First-principles data

compound	symmetry	functional	result
Hf<sub>2</sub>TiNi<sub>2</sub>Pd<sub>2</sub>P<sub>4</sub>	Pm	DFT-r2SCAN	number of electrons in occupied 4d states per Pd atom 9.2; mean energy of the filled palladium 4d states measured from the Fermi level -4.12 eV; number of electrons in occupied 3p states per P atom 3.8; mean energy of the filled phosphorus 3p states measured from the Fermi level -4.64 eV
K<sub>2</sub>GeSi<sub>6</sub>O<sub>15</sub>	Cc	DFT-r2SCAN	number of electrons in occupied 3p states per Si atom 0.9; mean energy of the filled silicon 3p states measured from the valence band edge -4.87 eV; number of electrons in occupied 2p states per O atom 5.2; mean energy of the filled oxygen 2p states measured from the valence band edge -2.92 eV
Ti<sub>6</sub>NiSb<sub>2</sub>	P-62m	DFT-r2SCAN	number of electrons in occupied 5p states per Sb atom 3.8; mean energy of the filled antimony 5p states measured from the Fermi level -3.90 eV
tetragonal Nb5Ru10ZnB4	P4/m	DFT-r2SCAN	number of electrons in occupied 4d states per Nb atom 4.0; mean energy of the filled niobium 4d states measured from the Fermi level -2.91 eV; number of electrons in occupied 4d states per Ru atom 7.3; mean energy of the filled ruthenium 4d states measured from the Fermi level -2.97 eV; number of electrons in occupied 3d states per Zn atom 9.9; mean energy of the filled zinc 3d states measured from the Fermi level -6.97 eV
Pt<sub>2</sub>Cu<sub>3</sub>Zn<sub>4</sub>	C2/m	DFT-r2SCAN	number of electrons in occupied 5d states per Pt atom 9.4; mean energy of the filled platinum 5d states measured from the Fermi level -3.60 eV; number of electrons in occupied 3d states per Cu atom 9.8; mean energy of the filled copper 3d states measured from the Fermi level -3.11 eV; number of electrons in occupied 3d states per Zn atom 10; mean energy of the filled zinc 3d states measured from the Fermi level -7.67 eV
Sr<sub>2</sub>Cu<sub>4</sub>AlGe<sub>3</sub>	P-4m2	DFT-r2SCAN	number of electrons in occupied 4p states per Ge atom 3.5; mean energy of the filled germanium 4p states measured from the Fermi level -2.70 eV
Tm<sub>3</sub>Pt<sub>2</sub>Ga<sub>9</sub>	Immm	DFT-r2SCAN	number of electrons in occupied 4p states per Ga atom 2.2; mean energy of the filled gallium 4p states measured from the Fermi level -3.85 eV
La<sub>2</sub>Pd<sub>2</sub>Au	Cmmm	DFT-r2SCAN	number of electrons in occupied 5d states per La atom 2.1; mean energy of the filled lanthanum 5d states measured from the Fermi level -2.50 eV; number of electrons in occupied 4f states per La atom 0.2; mean energy of the filled lanthanum 4f states measured from the Fermi level -2.43 eV; number of electrons in occupied 4d states per Pd atom 9.2; mean energy of the filled palladium 4d states measured from the Fermi level -3.32 eV
ScAl<sub>2</sub>Ge	P4/mmm	DFT-r2SCAN	number of electrons in occupied 4p states per Ge atom 2.8; mean energy of the filled germanium 4p states measured from the Fermi level -3.83 eV
KMn<sub>2</sub>O(HPO<sub>4</sub>)(PO<sub>4</sub>)	P2<sub>1</sub>/m	r²SCAN+U	number of electrons in occupied 3p states per K atom 6.0; mean energy of the filled potassium 3p states measured from the valence band edge -11.76 eV; number of electrons in occupied 3d states per Mn atom 4.9; mean energy of the filled manganese 3d states measured from the valence band edge -3.78 eV; number of electrons in occupied 1s states per H atom 0.3; mean energy of the filled hydrogen 1s states measured from the valence band edge -8.85 eV
BaCaOsO<sub>6</sub>	P312	DFT-r2SCAN	number of electrons in occupied 5p states per Ba atom 5.9; mean energy of the filled barium 5p states measured from the valence band edge -10.32 eV; number of electrons in occupied 5d states per Os atom 4.6; mean energy of the filled osmium 5d states measured from the valence band edge -5.34 eV; number of electrons in occupied 2p states per O atom 4.9; mean energy of the filled oxygen 2p states measured from the valence band edge -1.89 eV
CoNiSi<sub>4</sub>	R-3m	DFT-r2SCAN	number of electrons in occupied 3d states per Co atom 8.1; mean energy of the filled cobalt 3d states measured from the Fermi level -2.61 eV; number of electrons in occupied 3d states per Ni atom 8.9; mean energy of the filled nickel 3d states measured from the Fermi level -3.53 eV; number of electrons in occupied 3p states per Si atom 2.8; mean energy of the filled silicon 3p states measured from the Fermi level -4.94 eV
Ba<sub>2</sub>GaAsTe<sub>5</sub>	Cmc2<sub>1</sub>	r²SCAN+rVV10	number of electrons in occupied 5p states per Ba atom 6.0; mean energy of the filled barium 5p states measured from the valence band edge -12.93 eV; number of electrons in occupied 4s states per Ga atom 1.2; mean energy of the filled gallium 4s states measured from the valence band edge -6.62 eV; number of electrons in occupied 4p states per Ga atom 1.9; mean energy of the filled gallium 4p states measured from the valence band edge -4.50 eV
Li3Mg5PbSb3	R3m	r²SCAN+rVV10	number of electrons in occupied 5p states per Sb atom 5.0; mean energy of the filled antimony 5p states measured from the valence band edge -2.77 eV
La<sub>3</sub>ZrZn<sub>4</sub>	P4/mmm	DFT-r2SCAN	number of electrons in occupied 5d states per La atom 2.7; mean energy of the filled lanthanum 5d states measured from the Fermi level -1.62 eV; number of electrons in occupied 4f states per La atom 0.2; mean energy of the filled lanthanum 4f states measured from the Fermi level -0.97 eV; number of electrons in occupied 4d states per Zr atom 3.5; mean energy of the filled zirconium 4d states measured from the Fermi level -1.61 eV
Hf<sub>2</sub>RuGa<sub>3</sub>	P6<sub>3</sub>/mmc	DFT-r2SCAN	number of electrons in occupied 5d states per Hf atom 3.0; mean energy of the filled hafnium 5d states measured from the Fermi level -2.37 eV; number of electrons in occupied 4d states per Ru atom 7.3; mean energy of the filled ruthenium 4d states measured from the Fermi level -2.78 eV; number of electrons in occupied 4s states per Ga atom 0.9; mean energy of the filled gallium 4s states measured from the Fermi level -7.66 eV
BaPt<sub>2</sub>GeBi	P2<sub>1</sub>/m	DFT-r2SCAN	number of electrons in occupied 5p states per Ba atom 6.0; mean energy of the filled barium 5p states measured from the Fermi level -13.47 eV; number of electrons in occupied 5d states per Pt atom 9.1; mean energy of the filled platinum 5d states measured from the Fermi level -3.21 eV; number of electrons in occupied 4s states per Ge atom 1.6; mean energy of the filled germanium 4s states measured from the Fermi level -9.03 eV
Sc<sub>2</sub>Co<sub>2</sub>Sn	Cmmm	DFT-r2SCAN	number of electrons in occupied 5p states per Sn atom 3.1; mean energy of the filled tin 5p states measured from the Fermi level -2.88 eV
G-phase Ta6Fe16Si7	Fm-3m	DFT-r2SCAN	number of electrons in occupied 5d states per Ta atom 4.1; mean energy of the filled tantalum 5d states measured from the Fermi level -2.47 eV; number of electrons in occupied 3d states per Fe atom 6.8; mean energy of the filled iron 3d states measured from the Fermi level -2.69 eV; number of electrons in occupied 3p states per Si atom 3.2; mean energy of the filled silicon 3p states measured from the Fermi level -4.54 eV
CsAc<sub>2</sub>F<sub>7</sub>	Cmmm	DFT-r2SCAN	number of electrons in occupied 2p states per F atom 5.6; mean energy of the filled fluorine 2p states measured from the valence band edge -1.13 eV
ScZrRhIr	F-43m	DFT-r2SCAN	number of electrons in occupied 3d states per Sc atom 1.8; mean energy of the filled scandium 3d states measured from the Fermi level -3.08 eV; number of electrons in occupied 4d states per Zr atom 2.9; mean energy of the filled zirconium 4d states measured from the Fermi level -3.33 eV; number of electrons in occupied 4d states per Rh atom 8.4; mean energy of the filled rhodium 4d states measured from the Fermi level -3.07 eV
Tb<sub>12</sub>Re<sub>5</sub>C<sub>15</sub>	P-62m	DFT-r2SCAN	number of electrons in occupied 5d states per Tb atom 2.0; mean energy of the filled terbium 5d states measured from the Fermi level -3.34 eV; number of electrons in occupied 5d states per Re atom 5.6; mean energy of the filled rhenium 5d states measured from the Fermi level -3.57 eV; number of electrons in occupied 2p states per C atom 3.2; mean energy of the filled carbon 2p states measured from the Fermi level -3.88 eV
Sr<sub>4</sub>InGa<sub>2</sub>	R-3m	DFT-r2SCAN	number of electrons in occupied 4p states per Ga atom 3.0; mean energy of the filled gallium 4p states measured from the Fermi level -1.03 eV
Hf<sub>6</sub>FeIn<sub>2</sub>	P-62m	DFT-r2SCAN	number of electrons in occupied 5d states per Hf atom 3.0; mean energy of the filled hafnium 5d states measured from the Fermi level -1.61 eV; number of electrons in occupied 3d states per Fe atom 6.8; mean energy of the filled iron 3d states measured from the Fermi level -2.05 eV; number of electrons in occupied 5s states per In atom 1.1; mean energy of the filled indium 5s states measured from the Fermi level -6.03 eV